Computed values

crystal & space group & case & theory & result \\
\hline
In1 Nd2 Ni2 & #65 & face: (0 1 0) & a learned potential, on slabs that it relaxed and DFT didn't & ⟨γ⟩_Wulff (MLIP-relaxed slabs, not DFT-relaxed) 1.32 J/m^2; percentage area of the dominant form in the equilibrium habit, from slabs optimised with a machine-learned interatomic potential and not DFT 32 %; flatness of the Wulff construction from slabs optimized with a machine-learned interatomic potential and not with DFT 1.02; Wulff shape elongation (MLIP-relaxed slabs, no DFT relaxation) 1.03; Wulff shape sphericity (MLIP-relaxed slabs, no DFT relaxation) 0.96; proportion of the equilibrium habit covered by {010} faces, based on MLP-relaxed slabs without DFT re-relaxation 8 % \\
Au1 Pd1 Te2 & #123 & face: (0 0 1) & a learned potential, on slabs that it relaxed and DFT didn't & ⟨γ⟩_Wulff (MLIP-relaxed slabs, not DFT-relaxed) 0.36 J/m^2; percentage area of the dominant form in the equilibrium habit, from slabs optimised with a machine-learned interatomic potential and not DFT 38 %; flatness of the Wulff construction from slabs optimized with a machine-learned interatomic potential and not with DFT 1; Wulff shape elongation (MLIP-relaxed slabs, no DFT relaxation) 1.07; Wulff shape sphericity (MLIP-relaxed slabs, no DFT relaxation) 0.95; proportion of the equilibrium habit covered by {001} faces, based on MLP-relaxed slabs without DFT re-relaxation 0.0 % \\
Ca2 Sb1 & #139 & face: (0 0 1) & a learned potential, on slabs that it relaxed and DFT didn't & ⟨γ⟩_Wulff (MLIP-relaxed slabs, not DFT-relaxed) 0.68 J/m^2; percentage area of the dominant form in the equilibrium habit, from slabs optimised with a machine-learned interatomic potential and not DFT 27 %; flatness of the Wulff construction from slabs optimized with a machine-learned interatomic potential and not with DFT 1.03; Wulff shape elongation (MLIP-relaxed slabs, no DFT relaxation) 1; Wulff shape sphericity (MLIP-relaxed slabs, no DFT relaxation) 0.93; proportion of the equilibrium habit covered by {001} faces, based on MLP-relaxed slabs without DFT re-relaxation 27 % \\
tetragonal YSF & - & - & a learned potential, on slabs that it relaxed and DFT didn't & ⟨γ⟩_Wulff (MLIP-relaxed slabs, not DFT-relaxed) 0.88 J/m^2; percentage area of the dominant form in the equilibrium habit, from slabs optimised with a machine-learned interatomic potential and not DFT 48 %; flatness of the Wulff construction from slabs optimized with a machine-learned interatomic potential and not with DFT 1.26; Wulff shape elongation (MLIP-relaxed slabs, no DFT relaxation) 1; Wulff shape sphericity (MLIP-relaxed slabs, no DFT relaxation) 0.91 \\
Nb1 O4 Sc1 & #109 & - & a learned potential, on slabs that it relaxed and DFT didn't & ⟨γ⟩_Wulff (MLIP-relaxed slabs, not DFT-relaxed) 1.17 J/m^2; percentage area of the dominant form in the equilibrium habit, from slabs optimised with a machine-learned interatomic potential and not DFT 66 %; flatness of the Wulff construction from slabs optimized with a machine-learned interatomic potential and not with DFT 1; Wulff shape elongation (MLIP-relaxed slabs, no DFT relaxation) 1.97; Wulff shape sphericity (MLIP-relaxed slabs, no DFT relaxation) 0.85 \\
Cu1 Er1 H1 & #166 & face: (0 0 1) & a learned potential, on slabs that it relaxed and DFT didn't & ⟨γ⟩_Wulff (MLIP-relaxed slabs, not DFT-relaxed) 1.15 J/m^2; percentage area of the dominant form in the equilibrium habit, from slabs optimised with a machine-learned interatomic potential and not DFT 38 %; flatness of the Wulff construction from slabs optimized with a machine-learned interatomic potential and not with DFT 1.2; Wulff shape elongation (MLIP-relaxed slabs, no DFT relaxation) 1; Wulff shape sphericity (MLIP-relaxed slabs, no DFT relaxation) 0.95; proportion of the equilibrium habit covered by {001} faces, based on MLP-relaxed slabs without DFT re-relaxation 14 % \\
Br1 Gd3 O4 & #166 & - & a learned potential, on slabs that it relaxed and DFT didn't & ⟨γ⟩_Wulff (MLIP-relaxed slabs, not DFT-relaxed) 0.78 J/m^2; percentage area of the dominant form in the equilibrium habit, from slabs optimised with a machine-learned interatomic potential and not DFT 49 %; flatness of the Wulff construction from slabs optimized with a machine-learned interatomic potential and not with DFT 1.49; Wulff shape elongation (MLIP-relaxed slabs, no DFT relaxation) 1; Wulff shape sphericity (MLIP-relaxed slabs, no DFT relaxation) 0.87 \\
Re1 S1 Te1 & #216 & - & a learned potential, on slabs that it relaxed and DFT didn't & ⟨γ⟩_Wulff (MLIP-relaxed slabs, not DFT-relaxed) 0.93 J/m^2; percentage area of the dominant form in the equilibrium habit, from slabs optimised with a machine-learned interatomic potential and not DFT 60 %; flatness of the Wulff construction from slabs optimized with a machine-learned interatomic potential and not with DFT 1; Wulff shape elongation (MLIP-relaxed slabs, no DFT relaxation) 1; Wulff shape sphericity (MLIP-relaxed slabs, no DFT relaxation) 0.91 \\